Calculated properties

When the reaction OH* + imidazole → N2C3H3* + H2O on amorphous Al2O3 with 7.2 OH per 100 Å² of surface (1.11 nm² cell, gas at 10 Pa) is calculated with transition-state theory on optB88-vdW//r2SCAN+rVV10 (remark: r2SCAN+rVV10 missed its lab check on sticking probabilities; one patch of a glass that a learned potential made; other bonds change too; the slab has a lower form), the Arrhenius activation energy of the reaction from the adsorbed state at 250 °C is 1.46 eV, the log10 of the rate constant from the adsorbed state in s⁻¹ at 250 °C is -2.3, the log10 k_r (reverse reaction, k_r in s⁻¹) at 250 °C is 12.6 and the lg of the reactive collision probability at the surface at 250 °C is -10.0.

When the reaction [C4H9O3P]H* + MoCl5 → [C4H9O3P]MoCl4* + HCl at a full inhibitor layer of butylphosphonic acid (bound by BuPO3H2 + OH* → PC4H10O3* + H2O; 0.7 per nm²) on methyl-terminated amorphous SiO2 with residual OH (2.8 Si-CH3 and 1.4 OH per nm²), a model of SiOCH (1.45 nm² cell, gas at 10 Pa) is calculated with transition-state theory on HSE06-D3(BJ)//r2SCAN+rVV10 (remark: not checked against measurements; one patch of a glass that a learned potential made; the slab may have a lower form; with estimated vibrations), the Arrhenius activation energy of the reaction from the adsorbed state at 400 °C is 0.86 eV, the log10 of the rate constant from the adsorbed state in s⁻¹ at 400 °C is 6.7 and the lg of the reactive collision probability at the surface at 400 °C is -0.7.

We ran transition-state theory on HSE06-D3(BJ)//r2SCAN+rVV10 on the reaction N-H* + MoCl5 → N-MoCl4* + HCl at a full inhibitor layer of methanesulfonic acid (bound by MeSO3H + NH2* → CH3SO3* + NH3; 3.4 per nm²), less one molecule per cell, on a-Si3N4 surface bearing 4.3 NH2 groups and 4.3 NH groups per nm² (1.16 nm² cell, gas at 10 Pa) (remark: not checked against measurements; its edge-sharing tetrahedra may be unusually reactive; one patch of a glass that a learned potential made; the slab has a lower form; with estimated vibrations) and found that its Arrhenius activation energy of the reaction from the adsorbed state at 400 °C is 0.50 eV, its log10 of the rate constant from the adsorbed state in s⁻¹ at 400 °C is 9.4, its log10 k_r (reverse reaction, k_r in s⁻¹) at 400 °C is 9.1, its Arrhenius activation energy for desorption of the gaseous product at 400 °C is 1.15 eV, its 400 °C desorption rate constant of the gaseous product, as log10(k/s⁻¹) is 7.4 and its lg of the reactive collision probability at the surface at 400 °C is -2.3.

When the reaction HfCp(OMe)3 → C8H13HfO3* + H* (by C-H scission; HfCp(OMe)3 = (cyclopentadienyl)trimethoxohafnium) at a full inhibitor layer of (dimethylamino)trimethylsilane (bound by SiMe3(NMe2) → SiC5H14N* + ½ H2; 1.9 per nm²), less one molecule per cell, on bare Ru(0001) (1.57 nm² cell, gas at 10 Pa) is calculated with transition-state theory on rev-vdW-DF2//r2SCAN+rVV10 (remark: not checked against measurements; an unconfirmed saddle; with estimated vibrations), the Arrhenius activation energy of the reaction from the adsorbed state at 250 °C is 0.49 eV, the log10 of the rate constant from the adsorbed state in s⁻¹ at 250 °C is 8.4, the log10 k_r (reverse reaction, k_r in s⁻¹) at 250 °C is 5.7 and the lg of the reactive collision probability at the surface at 250 °C is 0.0.

When the reaction O-H* + HfCl4 → O-HfCl3* + HCl at a full inhibitor layer of aniline (bound by aniline + OH* → C6H6N* + H2O; 4.2 per nm²), less one molecule per cell, on amorphous HfO2 with 6.7 OH per 100 Å² of surface (1.19 nm² cell, gas at 10 Pa) is calculated with transition-state theory on ωB97M-V//r2SCAN+rVV10 (remark: not checked against measurements; from a constrained structure, not a true saddle; one patch of a glass that a learned potential made; the top may be a constrained point on the way into the layer; with estimated vibrations), the Arrhenius activation energy of the reaction from the adsorbed state at 250 °C is 0.45 eV, the log10 of the rate constant from the adsorbed state in s⁻¹ at 250 °C is 9.1 and the lg of the reactive collision probability at the surface at 250 °C is -0.6.

We ran transition-state theory on r2SCAN+rVV10 on the reaction MoCp2H2 → MoH(C5H5)2* + H* (MoCp2H2 = bis(cyclopentadienyl)dihydridomolybdenum) at a full inhibitor layer of bis(dimethylamino)dimethylsilane (bound by SiMe2(NMe2)2 → SiC4H12N* + C2H6N*; 1.3 per nm²), less one molecule per cell, on W (110), bare (1.48 nm² cell, gas at 10 Pa) (remark: not checked against measurements; with estimated vibrations) and found that its Arrhenius activation energy of the reaction from the adsorbed state at 250 °C is 0.48 eV, its log10 of the attempt frequency for reaction from the adsorbed state in s⁻¹ at 250 °C is 13.1, its log10 of the rate constant from the adsorbed state in s⁻¹ at 250 °C is 8.5, its log10 k_r (reverse reaction, k_r in s⁻¹) at 250 °C is 9.8 and its lg of the reactive collision probability at the surface at 250 °C is 0.0.